The (101) surface of ZrTa2Al4 (I4/mmm) (12.6 Å film) was studied in EAM (force field), where its surface energy σ equals 1.16 J m-2.